{"formula": "reaction Zr(N(CH3)2)* → Zr* + N(CH3)2* on Si-terminated ZrSi2(021) (axes c < a < b)", "xc": "rev-vdW-DF2", "remark": "the barrier may be too low, as DFT didn't follow the whole path", "Zr-N distance in the transition state (breaking bond) [Å]": 3.46, "magnitude of the transition state's imaginary frequency (rigid slab) [cm-1]": 118, "net Bader charge on the adsorbate in the transition state [e]": 0.22, "zero-point correction to the forward barrier [eV]": 0.00}